Calculated properties

compound & symmetry & case & theory & remark & result \\
\hline
B₄PAs₂Sb & Pmm2, orthorhombic & S_P center, 1 in 8 & DFT (LDA) & doubtful: it includes the strain energy of another functional's geometry & ΔE_sub 1.60 eV \\
IrSn & P-3m1 & Lu substituting for Sn, 1 in 18 & optB88-vdW & - & density of states within about 0.4 eV of the Fermi energy 0.444 states/eV per atom \\
AlAgYLa & F4̄3m, cubic & - & DFT (LDA) & doubtful: it includes the strain energy of another functional's geometry & formation energy per atom -0.26 eV per atom \\
Ag₃SO₄F & P4̄3m, cubic & Na_Ag center, 1 in 12 & DFT-PBEsol & - & ΔE_sub -3.63 eV \\
Ru3Ir & P63/mmc & Fe substituting for Ru, 1 in 18 & DFT (r2SCAN) & - & cell parameter a 5.417 Å; lattice parameter c 4.285 Å; average nearest-neighbor distance at the 12-coordinate dopant site 2.676 Å; relative change in mean atomic volume -0.316 % \\
RhSeSO₈ & Cm, monoclinic & - & r²SCAN-L & - & magnetization M 0.09 μB/atom \\
(112̄0)-oriented La₃P₂ surface & R3̄m, rhombohedral & 8.3 Å film & WC & - & electron work function 2.12 eV \\
(010)-oriented GaIn₄P₄Sb surface & Imm2, orthorhombic & 8.4 Å film & hybrid DFT (HSE06) & - & EA 3.77 eV \\
KHO & P2₁/c, monoclinic & Cs_K center, 1 in 24 & DFT (LDA) & doubtful: it includes the strain energy of another functional's geometry & ΔE_sub 0.41 eV \\
(110)-oriented ZnAuLaCa surface & F4̄3m, cubic & 5.2 Å film & DFT (r2SCAN) & - & density of states within about 0.2 eV of the Fermi energy 0.878 states/eV per atom \\
Rh2Ni3 & - & (001) film, about 13 Å thick ({110} on the underlying cubic axes), with Co for the outermost Ni & DFT-PBEsol & - & magnetization M 0.90 μB/atom \\
(001)-oriented AuMg₂Ba surface & Cmcm, orthorhombic & 4.2 Å film & hybrid DFT (HSE06) & - & density of states within about 0.2 eV of the Fermi energy 0.774 states/eV per atom \\
6H-ZnS & P6₃mc, hexagonal & Pt_Zn center (site 1 of 3), 4.17% Pt & DFT-PBEsol & doubtful & total spin moment ms of the cell 0.222 μB; largest on-site spin moment 0.087 μB \\
YPd7 & Fm-3m & Ta substituting for Y, 1 in 4 & r²SCAN+SOC & doubtful & density of states within about 0.4 eV of the Fermi energy 0.947 states/eV per atom \\
(010)-oriented CsAsH₂ surface & Cm, monoclinic & 8.9 Å film & hybrid DFT (HSE06) & - & ionization potential (IP) 3.73 eV \\
SnCa₃Sr₃Si₂ & P6̄2c, hexagonal & - & PET-MAD-S 1.6 (machine-learned potential) & - & transverse acoustic velocity vT in polycrystalline form 2.678 km s⁻¹; Debye temperature (elastic) 278.8 K \\
(101̄0)-oriented Pd₆Ca₂As₃ surface & P6̄2m, hexagonal & 18.9 Å film & DFT (r2SCAN) & - & ⟨dNN⟩ 2.549 Å; film thickness measured between the outermost atomic centers 17.63 Å; closest atom–atom distance 2.439 Å \\
Ni₄Ti₃ & R3̄, rhombohedral & Cr_Ti center, 1 in 12 & DFT-PBEsol & - & density of states within about 0.4 eV of the Fermi energy 0.873 states/eV per atom; spin polarization around the Fermi energy 1.11 %; total spin moment ms of the cell 2.455 μB; largest on-site spin moment 2.069 μB \\
NiCo₅Ir & I4mm, tetragonal & - & BLYP & doubtful: it includes the strain energy of another functional's geometry & formation energy per atom 0.10 eV per atom \\
Ag₂BaGeS₄ & I222, orthorhombic & V_Ge (q = 0) center, 32-atom cell, from the pure elements & vdW-DF2 & doubtful: it includes the strain energy of another functional's geometry & E_f 3.56 eV \\
ordered Hf₀.₅Zr₀.₅Zn₂ & Immm, orthorhombic & - & hybrid DFT (HSE06) & doubtful: it includes the strain energy of another functional's geometry & formation energy per atom -0.26 eV per atom \\
Cr₃MoNbC₂ & Cm, monoclinic & - & PET-OMat-S (machine-learned potential) & - & bulk modulus K 283 GPa \\
(101)-oriented Zn₂Cu₄Y surface & I4/mmm, tetragonal & 11.6 Å film & HISS & doubtful: it includes the strain energy of another functional's geometry & specific surface energy 1.48 J/m² \\
(100)-oriented VZnAgO₄ surface & I4̄, tetragonal & 12.6 Å film & mBEEF & - & calculated bandgap energy 2.53 eV \\
Hf₃Si & I4/mmm, tetragonal & - & vdW-DF-C09 & - & density of states within about 0.4 eV of the Fermi energy 0.852 states/eV per atom \\
(110)-oriented BeSr₃N₂O surface & P4/mmm, tetragonal & 13.2 Å film & HISS & - & ionization potential (IP) 3.54 eV \\
Sn₇CdO₈ & Pmm2, orthorhombic & - & rVV10 & - & density of states within about 0.4 eV of the Fermi energy 0.107 states/eV per atom \\
(110)-oriented GaAuCa surface & C2/m, monoclinic & 7.8 Å film & r²SCAN+SOC & - & electron work function 4.36 eV \\
HfNAt & Pmmn, orthorhombic & atomically thin sheet, 2 layers & rVV10 & - & EA 3.97 eV \\
(112̄0)-oriented CuNiSrSi surface & R3m, rhombohedral & 6.1 Å film & SevenNet-0 (machine-learned potential) & - & specific surface energy 0.92 J/m² \\
MoTa₃S₆Se₂ & Imm2, orthorhombic & V_Ta (q = 0) center (next to 4 S and 2 Se), 24-atom cell & DFT (r2SCAN) & - & density of states within about 0.4 eV of the Fermi energy 0.561 states/eV per atom \\
In₂Sb₄O₈BrCl & I4/mmm, tetragonal & - & SevenNet-l3i5 (machine-learned potential) & - & atomic volume 16.1 A^3/atom \\